Formula & Space group & Case & Theory & Remark & Formation energy [eV] \\
\hline
PtNi$_6$Sn & P$\bar{6}$m2 & neutral vacant Ni site (site 1 of 2), 24-atom cell, from the pure elements & DFT-HSE06 & doubtful: it includes the strain energy of another functional's geometry & 0.6 \\